{"formula": "tetragonal Ag1 Al2 Ni1", "sg": "P4/mmm", "xc": "r²SCAN", "interband ε_2 at 0.5 eV": 9.6, "interband ε_2 at 0.75 eV": 4.3, "interband ε_2 at 1 eV": 9.8, "interband ε_2 at 1.25 eV": 8.9, "interband ε_2 at 1.5 eV": 16, "interband ε_2 at 2 eV": 17}
{"formula": "Zr5CoRu4", "sg": "P4/mmm", "xc": "r²SCAN", "interband ε_2 at 3 eV": 20, "interband ε_2 at 5 eV": 14}
{"formula": "cubic Al4 Ca1 Sc1", "sg": "F-43m", "xc": "r²SCAN", "interband ε_2 at 3 eV": 17, "interband ε_2 at 5 eV": 6.9}
{"formula": "tetragonal Al2 Au1 Sc1", "sg": "P4/mmm", "xc": "r²SCAN", "interband ε_2 at 0.5 eV": 20, "interband ε_2 at 0.75 eV": 25, "interband ε_2 at 1 eV": 37, "interband ε_2 at 1.25 eV": 26, "interband ε_2 at 1.5 eV": 23, "interband ε_2 at 2 eV": 17}